Calculated properties

At the r2SCAN level, TbAlB4 (P6/mmm) shows a plasma energy ħω_p (r2SCAN) of 5.37 eV, a 300 K resistivity of 8-nm-wide square nanowires calculated with the r²SCAN functional of 24.5 μΩ-cm, a phonon contribution to the resistivity at 77 K (Ziman formula, r2SCAN meta-GGA) of 1.98 μΩ-cm, an electron transport lifetime τtr at 300 K (Drude model, r2SCAN) of 9.8 fs, a phonon-limited TCR at 300 K of 0.446 % per K and a maximum-to-minimum directional resistivity ratio from the r²SCAN functional of 1.56. At the the bands' velocities (r²SCAN, with PBEsol's spin-orbit correction) level, Sc3BiSb2 (Immm) (spin-orbit: if heavy) shows a plasma energy ħω_p (r2SCAN) of 2.46 eV. At the r2SCAN level, Sc5HfN5 (C2/m) shows a plasma energy ħω_p (r2SCAN) of 3.82 eV, a 300 K resistivity of 8-nm-wide square nanowires calculated with the r²SCAN functional of 34.3 μΩ-cm, a phonon contribution to the resistivity at 77 K (Ziman formula, r2SCAN meta-GGA) of 0.89 μΩ-cm, a Drude scattering time τ at 300 K of 16.8 fs, a r2SCAN phonon-limited TCR at 300 K of 0.499 % per K and a maximum-to-minimum directional resistivity ratio from the r²SCAN functional of 1.27. At the the bands' velocities (r²SCAN, with PBEsol's spin-orbit correction) level, PdAgAu (Cmmm) (spin-orbit: if heavy) shows a plasma energy ħω_p (r2SCAN) of 5.78 eV. At the r2SCAN level, Hf3C2O (C2/m) shows a plasma energy ħω_p (r2SCAN) of 4.60 eV, a 300 K resistivity of 8-nm-wide square nanowires calculated with the r²SCAN functional of 28.0 μΩ-cm, a phonon contribution to the resistivity at 77 K (Ziman formula, r2SCAN meta-GGA) of 2.52 μΩ-cm, an electron transport lifetime τtr at 300 K (Drude model, r2SCAN) of 9.5 fs, a phonon-limited TCR at 300 K of 0.438 % per K and a maximum-to-minimum directional resistivity ratio from the r²SCAN functional of 2.01. At the the bands' velocities (r²SCAN, with PBEsol's spin-orbit correction) level, PtTe (R-3m) (spin-orbit: if heavy) shows a plasma energy ħω_p (r2SCAN) of 5.43 eV. At the the bands' velocities (r²SCAN, with PBEsol's spin-orbit correction) level, Na4Au2O (P4/nmm) (spin-orbit: if heavy) shows a plasma energy ħω_p (r2SCAN) of 4.54 eV. At the r2SCAN level, Zr8C2N3 (C2/m) shows a plasma energy ħω_p (r2SCAN) of 2.80 eV, a 300 K resistivity of 8-nm-wide square nanowires calculated with the r²SCAN functional of 75.4 μΩ-cm, a phonon contribution to the resistivity at 77 K (Ziman formula, r2SCAN meta-GGA) of 7.07 μΩ-cm, an electron transport lifetime τtr at 300 K (Drude model, r2SCAN) of 9.6 fs, a r2SCAN phonon-limited TCR at 300 K of 0.412 % per K and a maximum-to-minimum directional resistivity ratio of 1.32. At the the bands' velocities (r²SCAN, with PBEsol's spin-orbit correction) level, Ac2Cd3Al5 (P-4m2) (spin-orbit: if heavy) shows a plasma energy ħω_p (r2SCAN) of 3.60 eV. At the r2SCAN level, Ta2Nb2V7Ge (R-3m) shows a plasma energy ħω_p (r2SCAN) of 2.64 eV, a 300 K resistivity of 8-nm-wide square nanowires calculated with the r²SCAN functional of 140.1 μΩ-cm, a phonon contribution to the resistivity at 77 K (Ziman formula, r2SCAN meta-GGA) of 21.64 μΩ-cm, an electron transport lifetime τtr at 300 K (Drude model, r2SCAN) of 4.3 fs, a r2SCAN phonon-limited TCR at 300 K of 0.373 % per K and a maximum-to-minimum directional resistivity ratio from the r²SCAN functional of 2.94. At the r2SCAN level, LiPd2Cu2 (Amm2) shows a plasma energy ħω_p (r2SCAN) of 5.40 eV, a 300 K resistivity of 8-nm-wide square nanowires calculated with the r²SCAN functional of 20.6 μΩ-cm, a phonon contribution to the resistivity at 77 K (Ziman formula, r2SCAN meta-GGA) of 0.77 μΩ-cm, an electron transport lifetime τtr at 300 K (Drude model, r2SCAN) of 38.8 fs, a r2SCAN phonon-limited TCR at 300 K of 0.360 % per K and a maximum-to-minimum directional resistivity ratio from the r²SCAN functional of 1.12. According to r2SCAN, Ti5HgB8 (P-6m2) has a plasma energy ħω_p (r2SCAN) of 2.71 eV, a 300 K resistivity of 8-nm-wide square nanowires calculated with the r²SCAN functional of 28.8 μΩ-cm, a phonon contribution to the resistivity at 77 K (Ziman formula, r2SCAN meta-GGA) of 2.27 μΩ-cm, an electron transport lifetime τtr at 300 K (Drude model, r2SCAN) of 32.8 fs, a r2SCAN phonon-limited TCR at 300 K of 0.422 % per K and a maximum-to-minimum directional resistivity ratio from the r²SCAN functional of 18.23. According to r2SCAN, Hf3Be2C4 (R-3m) has a plasma energy ħω_p (r2SCAN) of 3.07 eV, a 300 K resistivity of 8-nm-wide square nanowires calculated with the r²SCAN functional of 39.9 μΩ-cm, a phonon contribution to the resistivity at 77 K (Ziman formula, r2SCAN meta-GGA) of 1.10 μΩ-cm, an electron transport lifetime τtr at 300 K (Drude model, r2SCAN) of 31.9 fs, a phonon-limited TCR at 300 K of 0.530 % per K and a maximum-to-minimum directional resistivity ratio from the r²SCAN functional of 3.12. According to the bands' velocities (r²SCAN, with PBEsol's spin-orbit correction), La5AuTe4 (I4/mmm) (spin-orbit: if heavy) has a plasma energy ħω_p (r2SCAN) of 2.48 eV. At the r2SCAN level, PtBe4Al (R-3m) shows a plasma energy ħω_p (r2SCAN) of 5.02 eV, a 300 K resistivity of 8-nm-wide square nanowires calculated with the r²SCAN functional of 26.6 μΩ-cm, a phonon contribution to the resistivity at 77 K (Ziman formula, r2SCAN meta-GGA) of 1.02 μΩ-cm, an electron transport lifetime τtr at 300 K (Drude model, r2SCAN) of 17.2 fs, a phonon-limited TCR at 300 K of 0.473 % per K and a maximum-to-minimum directional resistivity ratio from the r²SCAN functional of 1.25. According to the bands' velocities (r²SCAN, with PBEsol's spin-orbit correction), TaIr2 (I41/amd) (spin-orbit: if heavy) has a plasma energy ħω_p (r2SCAN) of 3.05 eV.